| formula | space group | functional | remark | alloy formation enthalpy from the I-42m parent compounds K2CdGeSe4 and K2CdGeS4 [meV atom⁻¹] |
|---|---|---|---|---|
| CdK2GeSeS3 | #8 | B3LYP | doubtful: it includes the strain energy of another functional's geometry | 3.247 |